Calculated properties

With GGA-PBEsol, we obtain for Pt_Au in A15 AuTi3 (substitution level 1/8) an average DOS within approximately ±0.4 eV of the Fermi level of 1.100 states/eV per atom. Calculations on AlTiPr2O6 (space group No. 148) with LDA yield a highest spin moment of any atom of 2.176 μ_B.